Computed values

According to optB88-vdW//rev-vdW-DF2, C2H6 on Si-terminated h-MoSi2(10-11) (remark: the same calculation in rev-vdW-DF2 missed its lab check on binding energies) has a Gibbs adsorption energy within the harmonic approximation at 200 °C and 10 Pa of 0.64 eV, a Gibbs adsorption energy within the harmonic approximation at 300 °C and 10 Pa of 0.82 eV and a Gibbs adsorption energy within the harmonic approximation at 400 °C and 10 Pa of 1.00 eV. According to LAK on r2SCAN geometries, an O atom (bonded to 3 In and 1 Zn; 3.21 Å from the defect) at an O vacancy holding one H (charge +1; as H on metal; the missing O was bonded to 3 In; nearest metals In at 2.0 Å, In at 2.1 Å, In at 2.2 Å, In at 3.2 Å and Ga at 3.6 Å) in In-Ga-Zn oxide (amorphous, 3:1:1 metal atomic ratio) (remark: such values missed their lab check; a learned potential made the glass) has a nuclear quadrupole coupling constant C_Q of ¹⁷O of 2.05 MHz. At the HSE06 on r2SCAN geometries level, an O atom (bonded to 1 In, 1 Ga and 1 Zn; 3.88 Å from the defect) at interstitial H (charge +1; as a hydroxyl; nearest metals In at 2.5 Å, In at 2.7 Å, In at 2.7 Å, In at 2.7 Å and Zn at 2.7 Å) in amorphous In-Ga-Zn oxide (In:Ga:Zn = 2:2:1) (remark: such values missed their lab check; a learned potential made the glass; includes a lasting rearrangement of the glass) shows a nuclear quadrupole coupling constant C_Q of ¹⁷O of 4.71 MHz. At the HISS level, lanthanum-site manganese (Mn_La) in hexagonal La2O3 (P-3m1) (overall spin moment 3 μB when the defect charge is +1, 4 μB when it is 0, metastable arrangement when it is 0) (remark: one charge is never the lowest (negative U); from an extrapolated curve; such barriers missed their lab check, and real ones can be far lower) shows a classical barrier for electron capture at charge state +1 (configuration-coordinate diagram) of 0.78 eV. According to DD-PBE0, self-trapped holes (a peroxide at charge +2) in amorphous In-Ga-Zn oxide (In:Ga:Zn = 2:1:1) (on atoms within a few Å of an O site at the top of the valence band, originally bonded to Ga at 1.84 Å, Zn at 1.87 Å, Zn at 1.89 Å) (remark: a learned potential made the glass; not checked against measurements, and a related check on crystals missed; one site in one model) has an E_CBM - E(2+/0) of 1.65 eV and an E(2+/0) - E_VBM of 1.32 eV. At the harmonic transition-state theory on rev-vdW-DF2 level, the reaction Ni(acac)2* + H* → Ni(acac)* + Hacac* on Ni/Si-terminated NiSi(111) precovered with 2.6 H per nm² (1.54 nm² cell, Hacac: acetylacetone (enol), acac: acetylacetonate) (remark: this method missed its lab check on clean surfaces' barriers; the layer rearranges into a higher form than its reference, and a lower one may exist; only an estimate, as no saddle converged; may be too fast, as any rise to the separated fragments isn't counted) shows a common logarithm of the rate constant of the forward reaction in s⁻¹ per site, at 200 °C and unit coverages of 0.2, a common logarithm of the rate constant of the forward reaction in s⁻¹ per site, at 300 °C and unit coverages of 2.2 and a common logarithm of the rate constant of the forward reaction in s⁻¹ per site, at 400 °C and unit coverages of 3.6. According to r²SCAN, oxygen-site boron (B_O) in yttrium aluminum garnet (Y3Al5O12) (remark: the spin is unsure; this charge state isn't settled) has a local magnetic moment on the B atom in charge state +2, within its PAW sphere of 0.33 μ_B, a local magnetic moment on the B atom in charge state 0, within its PAW sphere of 0.31 μ_B, a local magnetic moment on the B atom in charge state -1, within its PAW sphere of 0.62 μ_B and a local magnetic moment on the B atom in charge state -2, within its PAW sphere of 0.31 μ_B. At the transition-state theory on ωB97M-V//r2SCAN+rVV10 level, the reaction Mo(cht)(CO)3 → Mo(cht)(CO)2* + CO (Mo(cht)(CO)3 = tricarbonyl(cycloheptatriene)molybdenum) at a full inhibitor layer of (dimethylamino)trimethylsilane (bound by SiMe3(NMe2) + H* → SiC3H9* + C2H7N; 2.7 per nm²) on amorphous Al2O3 surface with an OH density of 7.2 nm⁻² (1.11 nm² supercell, gas pressure 10 Pa) (remark: not checked against measurements; a spectator ligand has slipped on or left its metal; one patch of a glass that a learned potential made; the slab has a lower form; with estimated vibrations) shows a log₁₀ of the net reaction rate per surface site (s⁻¹) at 150 °C, side reactions ignored of -17.8, a log₁₀ of the net reaction rate per surface site (s⁻¹) at 250 °C, side reactions ignored of -14.9 and a log₁₀ of the net reaction rate per surface site (s⁻¹) at 350 °C, side reactions ignored of -12.8.